Computed values

We ran GGA-PBE on monoclinic platinum palladium nickel germanide PtPdNi2Ge4 (space group Pm) (-2% uniaxial strain along [001]) and found that its longest Ni bond length in the first coordination shell is 2.957 Å and its ⟨ε⊥⟩ is 0.684 %.

We ran GGA-PBEsol on CoPt2Ni (space group Pmmm) (-3% biaxial strain in the (001) plane) and found that its longest Ni bond length in the first coordination shell is 2.741 Å and its lattice strain perpendicular to the (001) planes is 2.694 %.

We ran DFT-LDA on Ni4SiGe3 (space group Pmn21) (+1% uniaxial strain along [001]) and found that its longest Ni bond length in the first coordination shell is 2.799 Å and its ⟨ε⊥⟩ is -0.319 %.

When orthorhombic intermetallic RuCoPdNi (space group Pmmm) (+3% biaxial strain in the (001) plane) is calculated with GGA-PBE, the longest Ni bond length in the first coordination shell is 2.709 Å and the lattice strain perpendicular to the (001) planes is -2.965 %.